Crystal; Space group; System; Theory; Remark; Result
SiBr3I on (131)-oriented C54 TiSi2 with a mixed Si/Ti terminating layer (crystal axes chosen so that a < b < c); -; -; detailed balance with unit sticking on optB88-vdW//rev-vdW-DF2; "the same calculation in rev-vdW-DF2 missed its lab check on binding energies; an adsorbate has partly split; some starts fell apart, so it may be short-lived"; "log10 of the desorption rate constant in s⁻¹ at 200 °C -10.1; log10 of the desorption rate constant in s⁻¹ at 300 °C -5.5; log10 of the desorption rate constant in s⁻¹ at 400 °C -2.3"
gaseous ScCl3(PMe3); -; name: trichloro(trimethylphosphine)scandium; binary-encounter-Bethe (BEB) theory on Hartree-Fock orbitals with an ωB97M-V threshold; not checked against measurements; "kiz (Maxwellian, Te = 2 eV) 4.1e-16 m³/s; kiz (Maxwellian, Te = 3 eV) 4e-15 m³/s; kiz (Maxwellian, Te = 5 eV) 2.9e-14 m³/s; kiz (Maxwellian, Te = 10 eV) 1.6e-13 m³/s"
carborundum (SiC); F-43m, #216; B_C substitutional defect at a 90° Shockley partial with C core, Burgers vector 1/6⟨112⟩, line along ⟨110⟩, glide plane (111), core structure: glide set, with the double-period reconstruction, one defect per 12.3 Å of line; HSE06 on r2SCAN geometries; the same calculation in r2SCAN missed its lab check in Si; "binding energy to the dislocation (positive = attractive) for a mid-gap Fermi level, charge state 0 at the core and -1 in the bulk 1.63 eV; dislocation binding energy of the defect with charge +1, positive if attractive 3.01 eV; dislocation binding energy of the defect with charge 0, positive if attractive 2.07 eV; dislocation binding energy of the defect with charge -1, positive if attractive 1.41 eV"
Si on Hf's site near the interface of HfO2 on Si(001); -; interface 1: HfO2/top Si(001) face, depth into amorphous HfO2: 6.2 Å, site coordination: 6 O; TASK; "one site in one model; shallow levels aren't counted"; stable charge state throughout the Si band gap 0.00 e
gaseous RuOF4; -; name: tetrafluorooxoruthenium; G0W0@ωB97X-D3(BJ)//ωB97X-D3(BJ); not checked against measurements; "binding energy of the occupied level numbered 7 from the HOMO, degenerate sets counted once 18.3 eV; binding energy of the occupied level numbered 8 from the HOMO, degenerate sets counted once 18.4 eV; binding energy of the occupied level numbered 9 from the HOMO, degenerate sets counted once 19.0 eV; binding energy of the occupied level numbered 10 from the HOMO, degenerate sets counted once 19.3 eV; binding energy of the occupied level numbered 11 from the HOMO, degenerate sets counted once 32.6 eV; binding energy of the occupied level numbered 12 from the HOMO, degenerate sets counted once 36.6 eV"
bare rutile GeO2(110); -; ordered monolayer of the amine C12H27N (R-NH2 → RNH2*, R = dodecyl), 2.8 molecules per nm², 1 per cell; rev-vdW-DF2; "this kind of calculation missed its lab check; sensitive to the slab's thickness; such tilts were far too large"; polar angle of the tail axis measured from the substrate normal 61 degrees
bare Ir(111); -; "N atom (bonded to 2 C and W, and to Ir of the surface; one of 2 alike) of intact adsorbed W(NtBu)2(NMe2)2, coverage 0.63 per nm²"; r2SCAN ΔSCF on r2SCAN+rVV10 geometries; not checked against measurements; "core-level N 1s binding-energy shift (relative to N bonded to 2 C and W in gaseous W(NtBu)2(NMe2)2, after adding the adsorbate-free surface's work function) 0.53 eV; initial-state part of the N 1s shift (relative to N bonded to 2 C and W in gaseous W(NtBu)2(NMe2)2, after adding the adsorbate-free surface's work function) 2.72 eV; final-state (screening) part of the N 1s shift (relative to N bonded to 2 C and W in gaseous W(NtBu)2(NMe2)2, after adding the adsorbate-free surface's work function) -2.19 eV"
bare Mo(110); -; "band of the rock of CH3 bonded to three Mo (the higher in wavenumber of 2 such; one mode per cell) at the reacting site after the step NMe2* → NMe* + CH3* (earlier: NMe2 is adsorbed alone), 1.1 nm² cell"; DFT (PBEsol); "not checked against measurements; the product may have lower forms"; IR band intensity per simulation cell (electric field along the surface normal) 0.0 km/mol
the reaction ZrF4* + AlH3* → AlH3F* + ZrF3* on Al-terminated D023-ZrAl3(110); -; -; harmonic transition-state theory on r2SCAN+rVV10//rev-vdW-DF2; the same calculation in rev-vdW-DF2 missed its lab check on barriers; "log10(kf/s⁻¹) at 200 °C, per site at unit coverages -1.2; log10(kf/s⁻¹) at 300 °C, per site at unit coverages 1.4; log10(kf/s⁻¹) at 400 °C, per site at unit coverages 3.2; log10 of the reverse rate constant in s⁻¹ at 300 °C, per site at unit coverages 9.7"
one Hf atom on free-standing pristine monolayer 1T-PtS2; -; -; RPBE on r2SCAN+rVV10 geometries; "the same calculation in r2SCAN+rVV10 missed its lab check; at its deepest site the atom has taken the place of one Pt, which it pushed off"; adsorption energy at the most stable site, relative to the isolated atom (positive = bound) 7.38 eV
dissociation of adsorbed Si2Cl6 into adsorbed SiCl2SiCl3 and adsorbed Cl on the Si-terminated (011) surface of IrSi (b < a < c setting) precovered with 7.6 Si per nm²; -; surface cell area 1.57 nm²; rev-vdW-DF2; this method missed its lab check on clean surfaces' barriers; "barrier height from the adsorbed reactant to the transition state 0.18 eV; apparent activation energy relative to the gas-phase reactant -0.40 eV"
Si2H6 on the Co/Si-terminated CoSi(100) surface at an initial Si adatom coverage of 13.7 nm⁻²; -; surface cell area 1.17 nm²; rev-vdW-DF2; -; "Si–H bond distance in the adsorbate 1.50 Å; length of the Si–Si bond in the adsorbed state 2.35 Å"
O-vacancy defect near the interface between Al2SiO5 and GaN(0001); -; 3.7 Å into the amorphous Al2SiO5 from interface 2, the N face, (000-1), of GaN against Al2SiO5, at a site bonded to 1 Al + 1 Si, Fermi level at the VBM of GaN, against O2 molecules; r2SCAN meta-GGA; "one site in one model; not checked against measurements"; formation energy for a defect charge of +1 3.08 eV
(111)-oriented bixbyite In2O3 with a bare surface; -; "surface In atom (bonded to 5 O, and to F of the adsorbate; 1.2 Å below the adsorbate-free surface's top heavy atom; one of 4 alike) beside reacted MoF6 (split into F5MoO (with O from the slab, on In) and F (on In)), at a coverage of 0.56/nm²"; PBEsol ΔSCF on r2SCAN+rVV10 geometries; "its lab check passed, but had no case like this; other products may be lower"; EB(In 3d5/2) − EB(substrate In 3d5/2) 0.20 eV
clean (11-20) surface of InN; -; "reaction GeH4(g) → GeH3* + H* (dissociative adsorption; GeH3 goes to the N atom and H to the In atom) at two bonded surface atoms (bare In and bare N), 1.40 nm² surface cell"; HSE06-D3(BJ)//r2SCAN+rVV10; not checked against measurements; "binding energy before reaction (negative if bound) -0.60 eV; E_rxn (product vs. separated reactants) -1.71 eV"
amorphous In-Ga oxide (In:Ga = 1:2); -; Ga atom (bonded to 5 O at 1.88 to 2.02 Å) (the higher in coupling of 2 such), defect-free, quenched sample 5; HSE06 on r2SCAN geometries; "such values missed their lab check; a learned potential made the glass"; ⁷¹Ga C_Q 15.9 MHz
rutile titania; -; Os atom occupying a Ti lattice site, charge +2, spin 1, about C2h symmetry, nucleus: Os with 6 O at 1.87 to 1.95 Å, part of the defect and with the most spin; PBEsol on HSE06 geometries; "transition-metal guests' couplings missed their lab check; much of the isotropic part may be the PAW potential's error; the PAW potential made test molecules' isotropic parts too large; the orbital term is left out, and may be large; the isotropic part lacks core polarization"; A_iso(¹⁸⁹Os) -193 MHz
hydroxylated bixbyite-type Y2O3(111) (3.1 bridging OH nm⁻²); -; "gain peak (mostly the umbrella of CH3 bonded to Si; the higher in wavenumber of 2 such) in the infrared difference spectrum (after less before, reacting groups only, field normal to the surface, 20 cm-1 line width) of the step O-H* + SiMe3(NMe2) → O-SiMe3* + HNMe2, cell area 1.9 nm²"; r2SCAN+rVV10; "not checked against measurements; the product may have lower forms"; IR intensity increase ΔI per cell, as one line of the same peak height 10 km/mol
amorphous In-Zn oxide (In:Zn = 1:1); -; O atom (neighbours Zn at 1.95 Å (which has 4 O), Zn at 2.00 Å (4 O), Zn at 2.02 Å (4 O), In at 2.13 Å (5 O)), defect-free, quenched sample 7, 1 eV broadening, energy scale calibrated to ZnO's measured peak; r2SCAN with half a core hole; "not checked against measurements; a learned potential made the glass"; "peak absorption cross section at the oxygen K edge (1st peak out of 4) 1.07 Mb; O K-edge XAS peak cross-section (peak 2 of 4) 0.96 Mb; photoabsorption cross-section σ at the 3rd of 4 O K-edge peaks 0.97 Mb; O K-edge NEXAFS peak height (absolute cross section, 4th of 4 peaks) 0.52 Mb"
Cl on O's site in amorphous Ga-Zn oxide (Ga:Zn = 1:1); -; mean over sites; DD-PBE0 + transition-state theory with r2SCAN prefactors; "a learned potential made the glass; not checked against measurements; a lower hop is often missed; one hop doesn't show how mobile it is"; "log10 of the Cl jump frequency per second via the lowest-barrier path, q = +1, at 100 °C -7.9; log10 of the Cl jump frequency per second via the lowest-barrier path, q = +1, at 250 °C -1.9; log10 of the Cl jump frequency per second via the lowest-barrier path, q = +1, at 400 °C 1.5"
wurtzite AlN co-doped with Li (4.17% of cation sites) and P (4.17% of cation sites); -; stress-free, single Al44Li2P2N48 special quasirandom structure, collective polarization reversal through the hexagonal-BN-like intermediate; r2SCAN+rVV10; "this method missed its lab check; real films switch at far lower fields"; "intrinsic coercive field for forward switching, from the steepest slope of the energy path 30.7 MV/cm; backward-switching intrinsic Ec, from the steepest gradient of the energy–polarization path 30.6 MV/cm"
O-vacancy defect near the interface between Al2O3 and In0.5Ga0.5As(110); -; 0.8 Å into the amorphous Al2O3 from interface 2, the lower (110) face of In0.5Ga0.5As against Al2O3, at a site bonded to 2 Al + 1 Ga; HSE06 hybrid DFT; "one site in one model; one charge is only metastable; the glass itself may hold the carrier; includes a wider rearrangement of the stack; not converged with the cell's size; this method missed its lab check"; "vertical charge transition level above the In0.5Ga0.5As VBM (charge -1 → -2) 1.56 eV; E_rel (q: -1 → -2, after the vertical transition) 0.47 eV; mass-weighted distortion ΔQ (-1/-2) 5.2 amu^½ Å"
Ru(tmm)(CO)3* -> Ru(CO)3* + tmm* on Ru(10-15) with 8.9 O/nm² precoverage; -; 1.69 nm² cell, tmm: trimethylenemethane; rev-vdW-DF2; "this method missed its lab check on clean surfaces' barriers; the layer rearranges into a higher form than its reference, and a lower one may exist; an adsorbed state may be short-lived; the layer has a lower arrangement that the search missed; the search may have missed a lower arrangement of the layer"; barrier height from the adsorbed reactant to the transition state 1.14 eV
copper (Cu); Fm-3m, #225; I adatom on the (100) surface, step-site I bonded to 2 edge plus 2 terrace Cu neighbors, non-reconstructed (9 -1 1) slab, steps ∥ [011], 11.4 Å terraces, 7.6 Å of step per adsorbate; r2SCAN+rVV10 on rescaled PBEsol geometries; not checked against measurements; energy relative to the most stable terrace site -0.02 eV
beryllium selenide (BeSe); F-43m, #216; brittle cleavage parallel to the (100) crystallographic plane, cleaved with a step, in-plane cell dimensions 5.17 × 5.17 Å; r2SCAN+rVV10 on r2SCAN geometries; "not checked against measurements; may depend on the slab's thickness"; relaxed work of separation W_sep for the lowest-energy structure found with r2SCAN (both surfaces combined) 2.17 J/m²
missing oxygen atom near the interface of o-Hf0.5Zr0.5O2(100) on a-SiO2; -; at a depth of 1.8 Å in orthorhombic Hf0.5Zr0.5O2, measured from interface 1; r2SCAN meta-GGA; "one site in one model; a metastable level in HSE06; the same calculation in HSE06 missed its lab check"; "ε(+1/0) above the valence band of orthorhombic-phase Hf0.5Zr0.5O2 3.32 eV; ε(0/-1) above the valence band of orthorhombic-phase Hf0.5Zr0.5O2 4.43 eV; ε(-1/-2) above the valence band of orthorhombic-phase Hf0.5Zr0.5O2 4.23 eV"
the sublimation Ga2(C5H10N)2(Me)4(s) → Ga2(C5H10N)2(Me)4(g) (C5H10N has SMILES [NH-]C1CCCC1); -; molecular crystal, space group P21, hypothetical packing copied from the Al analogue; r2SCAN+rVV10//rev-vdW-DF2; the same calculation in rev-vdW-DF2 missed its lab check on differences between like compounds; "static sublimation energy without vibrational contributions 125.2 kJ/mol; subl. enthalpy (298 K) 121.3 kJ/mol"
Al_3 on bare CoSi2(111) terminated by a Si-Co-Si trilayer; -; lowest-energy geometry found, no chemical reaction with the support; r2SCAN+rVV10; this method missed its lab check; "Eb = [n E_adatom/slab − E_cluster/slab − (n − 1) E_slab]/n -0.61 eV; energy required to detach a single atom from the cluster onto the bare surface as an isolated adatom -0.31 eV; energy per atom relative to the bulk metal -0.42 eV; Eb = (E_slab + n E_atom − E_cluster/slab)/n 4.16 eV"
AlN(0001) with H covering the rest of the surface; -; "reaction H2O(g) + C2H5* → OH* + C2H6(g) (exchange with a surface group; the molecule's H atom bonds to the surface group's C atom, and the rest of the molecule stays on the surface) at a surface Al atom, H on three top atoms in four, a neighbouring Al bears H, 1.00 nm² cell"; r2SCAN+rVV10; the surface rearranged as it relaxed; "surface-normal dipole of the simulation cell at the TS minus that of the surface before reaction (positive outwards) 0.25 e Å; reaction-induced change in the cell's outward surface dipole, with any gaseous byproduct removed, relative to the surface before the step -0.08 e Å"
the reaction Al(C2H5)Cl2* → AlCl2* + C2H5* on Al-terminated Ni2Al3(10-11); -; -; RPBE//rev-vdW-DF2; this method puts whole depositions too far uphill; surface reaction energy ΔE, each adsorbate in its own cell 0.18 eV
H-terminated Si0.5Ge0.5(100)-(2×1) with one H per dimer atom; -; "etch step (*Si)SiH3 + *Ge-H → *Si-*Ge + SiH4(g) (SiH4 leaving, with a neighbour's H; once the site has reacted with 2 H2), cleaving the 2.35 Å bond of the Si initially bound to H (1.48, 1.49, 1.49 Å) and a second Si (2.35 Å), 1.22 nm² slab cell"; RPBE//r2SCAN+rVV10; "r2SCAN+rVV10 missed its lab check on desorption; may include the relief of strain in an etched pit; one random arrangement of the alloy"; reaction energy ΔE with the products at infinite separation 1.00 eV
polar Pca2₁ Hf0.5Zr0.5O2 containing Ba on 6.25% of cation sites together with compensating O-site vacancies on 3.12% of O sites; -; (111) film, εxx = εyy = +2%, single SQS cell (Hf15Zr15Ba2O62), lowest unconstrained switching pathway found, 32 f.u. switched; r2SCAN+rVV10; "not checked against measurements; the polar phase is strongly distorted; may be too low"; ferroelectric switching energy barrier 40.3 meV per formula unit